Simulation summary

compound & system & functional & remark & result \\
\hline
Si-doped Σ3 (111)[1$\bar{1}$0] symmetric tilt grain boundary of fcc Ir & one solute atom per 0.77 nm² & DFT (r2SCAN) & only its sign was checked against measurements & change in ideal work of separation per segregant atom, Rice-Wang thermodynamic model, segregant at its most favourable site on either fracture surface (negative if embrittling) -0.80 eV; Δ(2γ_int), solute at its most stable site on either fracture surface -0.17 J m⁻² \\
gas-phase dissociative ionization e⁻ + SiMe2(NMe2) → SiMe(NMe2) + CH3⁺ + 2 e⁻ & - & B2GP-PLYP-D3(BJ)//ωB97X-D3(BJ) & not checked against measurements & minimum energy thermochemically required for the reaction at 0 K 11.79 eV \\
the gas-phase dissociative electron attachment e⁻ + GeH(CF3) → Ge(CF3)⁻ + H & - & PBE0-D3(BJ)//ωB97X-D3(BJ) & not checked against measurements & minimum energy thermochemically required for the reaction at 0 K 1.03 eV \\
amorphous HfO2 with 6.7 OH per nm² & reaction [I]* + Hf(NMe2)4 → NMe2* + [I]Hf(NMe2)3 (Hf(NMe2)4 = tetrakis(dimethylamido)hafnium) at a full inhibitor layer of iodoethane (bound by EtI → C2H5* + I*; 1.7 per nm²), less one molecule per cell,, 1.19 nm² cell & ωB97M-V//r2SCAN+rVV10 & not checked against measurements; one patch of a glass that a learned potential made; other bonds change too; the separated products may be too high & reaction energy including product desorption, relative to the separated reactants -0.62 eV \\
Si nitride Si-N bond cleavage by OH⁻ (Si(OH)$_{3}$-N(SiH$_{3}$)$_{2}$ cluster, aqueous phase) & 3 further explicit waters, etchant at 1 mol/L, associative path & ωB97M-V/SMD//B3LYP-D4 & this method missed its lab check; ωB97M-V's Si-N barriers are far below those from measured etch rates & Gibbs free energy barrier at 25 °C (largest rise from the reactants or any preceding minimum) 68.6 kJ/mol; log10(k$_{Eyring}$/s⁻¹) per bond at 25 °C with 1 mol/L etchant 0.8; log_10 of the per-bond second-order Eyring rate constant (M⁻¹ s⁻¹) at 25 °C in the dilute limit 4.0 \\
otherwise passivated Si(001)-(2×1):Cl surface & reaction SiHCl(g) → SiHCl* (addition to dangling bonds; the Si atom bridges the two sites) at the two atoms of one dimer (bare Si and bare Si), 2.36 nm² cell & r2SCAN+rVV10 & its k-points omit Γ, so the gap may be too wide & vacuum-referenced highest occupied level of the unreacted slab -6.06 eV; vacuum-referenced LUMO level of the slab prior to the reaction -4.90 eV \\
bare Rh(111) surface & surface Rh atom (bonded to 9 Rh, and to 2 C of the adsorbate; 0.1 Å above the adsorbate-free surface's top heavy atom; one of 2 alike) beside intact adsorbed aniline, coverage 1.01 per nm² & r2SCAN on r2SCAN+rVV10 geometries & - & initial-state Bader charge of Rh (no core hole) 0.06 e; Bader charge on Rh in the core-hole state, including the charge of the hole -0.06 e \\
atomic I adlayer on Co/Si-terminated CoSi$_{2}$(110) & 1.21 nm² cell & RPBE//rev-vdW-DF2 & not checked against measurements & integral formation energy per adsorbate at 0.8 nm⁻², referred to gaseous I2 -1.05 eV; integral formation energy per adsorbate at 1.6 nm⁻², referred to gaseous I2 -1.01 eV; integral formation energy per adsorbate at 2.5 nm⁻², referred to gaseous I2 -1.00 eV; integral formation energy per adsorbate at 3.3 nm⁻², referred to gaseous I2 -0.99 eV; integral formation energy per adsorbate at 4.1 nm⁻², referred to gaseous I2 -1.00 eV; integral formation energy per adsorbate at 4.9 nm⁻², referred to gaseous I2 -0.96 eV \\